First-principles data

[r2SCAN] amorphous In-Ga-O with In:Ga = 1:2, O atom (bonded to 1 In and 3 Ga at 1.86 to 2.28 Å), non-defective cell, melt-quench realization 1 (remark: such values missed their lab check; a learned potential made the glass): oxygen-17 quadrupolar coupling C_Q = -3.76 MHz, asymmetry parameter of the nuclear quadrupole interaction = 0.61
[rev-vdW-DF2] Ir₃Si in No. 140: maximum phonon frequency without non-analytical term correction (NAC) = 432 cm^-1, zero-point energy = 0.034 eV/atom, S_vib at 298 K per mole of formula units = 130.0 J/(mol K)
[HSE06 on r2SCAN geometries] zinc sulfide in No. 216, shear displacement of 1/2[11̄0] across the (111) slip plane, shuffle plane, 2% in-plane biaxial tension (remark: not checked against measurements): γus (normal and lateral relaxation) = 871 mJ/m²
[r2SCAN] Zn at the Σ5 (210)[001] symmetric tilt grain boundary in fcc Ir, substituting on the most open Ir site, one solute atom per 0.83 nm² (remark: this method missed its lab check): energy change on moving the solute from a substitutional site in bulk Ir to the segregation site = -0.21 eV
[RPBE//rev-vdW-DF2] CH₂C(CH)OH adsorbed on the Rh(111) surface (remark: the same calculation in rev-vdW-DF2 missed its lab check): ΔEf (vs. CH₄(g), H₂O(g), H₂(g)) = 4.19 eV
[DD-PBE0] F on O's site in amorphous InGaZnO4 (cooled at 270 K/ps), at an O site originally bonded to Ga at 1.83 Å, Zn at 2.02 Å, In at 2.14 Å, In at 2.21 Å (remark: a learned potential made the glass; not checked against measurements; one site in one model): reaction energy Er for occupying the vacant O site from ½F₂ (charge state going from 0 to +1, electron chemical potential at the CBM, negative if downhill) = -3.77 eV, reaction energy Er for occupying the vacant O site from ½F₂ (charge state going from +2 to +1, electron chemical potential at the CBM, negative if downhill) = -5.00 eV
[r2SCAN+rVV10] bare Ru(0001), reaction [C6H17N2Si]* + Hf(MeCp)2Me(OMe) → Me* + [C6H17N2Si]Hf(MeCp)2(OMe)* (Hf(MeCp)2Me(OMe) = methoxo(methyl)bis(methylcyclopentadienyl)hafnium) at a full inhibitor layer of bis(dimethylamino)dimethylsilane (bound by SiMe2(NMe2)2 → SiC6H17N2* + ½ H2; 1.9 per nm²), 1.57 nm² cell (remark: an unconfirmed saddle): reacting Hf···N separation at the transition state = 2.70 Å, reacting Hf···C separation at the transition state = 2.71 Å, reacting C···Ru separation at the transition state = 2.41 Å
[r2SCAN on r2SCAN+rVV10 geometries] bare Mo(110), O atom (bonded to C, and to 2 Mo of the surface) of intact adsorbed RuCpEt(CO)2, coverage 0.89 per nm²: ground-state partial charge on O from Bader analysis = -1.17 e, final-state partial charge on O from Bader analysis, including the charge of the core hole = -0.77 e, adsorbate Bader electron gain in the core-hole state (overstates charge transfer) = 0.81
[r2SCAN] Pd2Be in I4/mmm (remark: not checked against measurements): squared Drude plasma frequency (ħω_p)² along a = 54.6 eV², squared Drude plasma frequency (ħω_p)² along c = 43.7 eV²
[optB86b-vdW on r2SCAN geometries] copper dialuminide in No. 140, Ge diffusing by the vacancy mechanism, on the Al sublattice, in a pair with one Al vacancy (remark: not checked against measurements): Eb(solute–vacancy), with Eb > 0 for attraction = 0.11 eV
[scalar-relativistic r2SCAN] an isolated pair of neutral Cd and Pt atoms, lowest electronic state found, spin-unrestricted: net number of unpaired spins at a separation of 0.9 Å = 0.00, net number of unpaired spins at a separation of 1 Å = 0.00, net number of unpaired spins at a separation of 1.2 Å = 0.00, net number of unpaired spins at a separation of 1.3 Å = 0.00, net number of unpaired spins at a separation of 1.4 Å = 0.00, net number of unpaired spins at a separation of 1.5 Å = 0.00
[r2SCAN-D4//ωB97X-D3(BJ)] the gas-phase dissociative electron attachment e⁻ + IrCp(CO)(SMe2) → IrCp(CO)⁻ + Me2S (remark: not checked against measurements): thermochemical onset at 0 K = 0.54 eV
[RPBE on r2SCAN geometries] hafnium nitride in No. 225, Ru diffusing by the vacancy mechanism, on the Hf sublattice, in a pair with one Hf vacancy (remark: the same calculation in r2SCAN missed its lab check; a lower path may be missing): activation energy for diffusion with a frozen-in vacancy concentration = 2.50 eV
[r2SCAN+rVV10] polar orthorhombic (Pca21) ZrO2 with Y on 6.25% of the cation sites and compensating vacancies on 1.56% of the O sites, clamped to the polar phase's (111) plane at 0% biaxial strain, in its own lowest orientation, one quasi-random Zr30Y2O63 cell: ECN of Y = 6.4, d_mean(Y), bond length = 2.261 Å, ECN of Zr = 6.6, d_mean(Zr), bond length = 2.144 Å, ECN of O = 3.4, d_mean(O), bond length = 2.148 Å
[r2SCAN] amorphous In₂O₃, O atom (bonded to 3 In; 3.15 Å from the defect) at interstitial H (charge +1; as a hydroxyl; nearest metals In at 2.4 Å, In at 2.4 Å, In at 2.8 Å, In at 2.9 Å and In at 3.3 Å) (remark: not checked against measurements; a learned potential made the glass; without the cell's charged background, about 0.2 eV higher per unit of positive charge; with the core hole its sign may differ): O 1s XPS binding energy shift (initial-state approximation) referenced to the mean of all O sites in the defect-free film = -0.25 eV, ΔEB(O 1s, initial state) with respect to the same site in the defect-free cell = 0.28 eV
[r2SCAN+rVV10] pristine rutile TiO₂(110), etch step Cl2(g) → Cl (on 1 O) + Cl (on 1 Ti) (Cl2 breaking its Cl-Cl bond), cell area 1.15 nm² (remark: not checked against measurements; sensitive to the slab's thickness): activation barrier relative to the adsorbed state = 0.62 eV, energy of the TS referenced to the separated reactants = 0.04 eV, reverse activation energy = 0.78 eV, max_(i<j) (Ej − Ei) along the reaction path = 0.62 eV